* AgVP2O7 (P21/c, No. 14): r2SCAN+U density 4.19 g cm⁻³, E_hull (compound itself excluded from the hull) -1 meV per atom
* magnesium titanium oxide MgTiO2 (R-3m, No. 166): r²SCAN density 4.53 g cm⁻³, E_hull (compound itself excluded from the hull) 172 meV per atom, cohesive energy 5.74 eV per atom, density of states at the Fermi level 0.21 per eV per atom
* Mg3RuSn intermetallic (R-3m, No. 166): r2SCAN+rVV10 density 4.20 g cm⁻³, cohesive energy 3.18 eV per atom
* Al2Si (P21/m), no spin: r²SCAN density 2.54 g cm⁻³, cohesive energy 3.85 eV per atom, density of states at the Fermi level 0.30 per eV per atom